First-principles data

| crystal | case | functional | remark | forward barrier from the adsorbed state [eV] | TS energy relative to isolated reactants [eV] | reverse activation energy relative to the adsorbed products [eV] | overall E_a (max. rise from any state to a later state, incl. desorption) [eV] |
|---|---|---|---|---|---|---|---|
| (101)-oriented alpha-cristobalite SiO2 with a silanol number of 4.9 OH/nm2 (all single silanols) | reaction O-Sn(NMe2)2(OH)* + H2O → O-Sn(NMe2)(OH)2* + HNMe2 (co-reactant's ligand exchange; following O-H* + Sn(NMe2)4 → O-Sn(NMe2)3* + HNMe2 and then O-Sn(NMe2)3* + H2O → O-Sn(NMe2)2(OH)* + HNMe2; the grafted Sn is bonded to one O of the surface), 1.63 nm² supercell | rev-vdW-DF2//r2SCAN+rVV10 | r2SCAN+rVV10 missed its lab check on barriers | 0.37 | -0.42 | 0.85 | 1.12 |